According to r2SCAN, a Ga atom (with a share of the trapped electrons; neighbours O at 1.88, 1.88 and 1.93 Å; nearest metal In at 2.64 Å; 2.56 Å from the defect) at interstitial H (charge -1; as a hydroxyl; nearest metals Zn at 2.4 Å, Zn at 2.4 Å, In at 2.5 Å, Ga at 2.6 Å and In at 2.6 Å) in amorphous InGaZnO4 (cooled at 270 K/ps) (remark: not checked against measurements; a learned potential made the glass; metals trap two of the electrons, and in HSE06 such forms are almost never as stable as charge +1; without the cell's charged background, about 0.2 eV higher per unit of positive charge; with the core hole its sign may differ) has a Ga 1s binding energy shift in the initial-state approximation, relative to the Ga mean in the pristine film of 0.12 eV and an initial-state Ga 1s core-level binding energy shift relative to the same atom in the defect-free structure of 0.31 eV.
According to r2SCAN, a Ga atom (bonded to 5 O; 3.67 Å from the defect) at an O vacancy (charge 0; the missing O was bonded to 3 Ga; nearest metals Ga at 1.6 Å, Ga at 1.6 Å, Ga at 1.9 Å, Ga at 3.4 Å and Ga at 3.5 Å) in Ga2O3 with an amorphous structure (remark: not checked against measurements; a learned potential made the glass; with the core hole its sign may differ) has a Ga 1s binding energy shift in the initial-state approximation, relative to the Ga mean in the pristine film of -0.17 eV and an initial-state Ga 1s core-level binding energy shift relative to the same atom in the defect-free structure of -0.02 eV.
At the r2SCAN level, a Ga atom (bonded to 4 O; 3.93 Å from the defect) at interstitial H (charge -1; as H on metal; nearest metals In at 1.8 Å, Zn at 2.2 Å, Zn at 2.9 Å, Zn at 2.9 Å and Ga at 3.1 Å) in amorphous In-Ga-Zn oxide (In:Ga:Zn = 1:3:2) (remark: not checked against measurements; a learned potential made the glass; usually not the lowest form at this charge; includes a lasting rearrangement of the glass; without the cell's charged background, about 0.2 eV higher per unit of positive charge; with the core hole its sign may differ) shows a Ga 1s binding energy shift in the initial-state approximation, relative to the Ga mean in the pristine film of 0.30 eV and an initial-state Ga 1s core-level binding energy shift relative to the same atom in the defect-free structure of -0.03 eV.